{"formula": "NaLaNi2O4", "sg": "Amm2", "case": "(0 1 0) surface plane, film 7.3 angstroms in thickness", "xc": "GGA-PBE", "spin polarization near EF [%]": -25.02}